{"formula": "La on Ti's site in amorphous TiSi", "case": "mean over sites", "xc": "RPBE on r2SCAN geometries", "remark": "not checked against measurements; a learned potential made the glass; some hops differ from the host atom's; only 1 site gave a value; sites were chosen for an easy hop of the host's atom", "activation energy of the vacancy hop relative to Ti's own (barrier difference less binding) [eV]": -1.34}